monoclinic HfNb3N4 (space group C2/c)
functional: revPBE
remark: doubtful: it includes the strain energy of another functional's geometry
configurational energy (Imm2 ordering taken as zero): -6.454 meV atom⁻¹

Ga3AsSb2 (space group Cc), P1 order
functional: PET-MAD-S 1.6 (machine-learned potential)
configurational energy (Imm2 ordering taken as zero): -1.444 meV atom⁻¹